Simulation summary

compound & space group & theory & average volume per atom [Å^3/atom] \\
\hline
Li$_3$PtBi & R3m & DFT-r2SCAN & 17 \\
WRe$_2$Ni & Cmcm & DFT-r2SCAN & 14 \\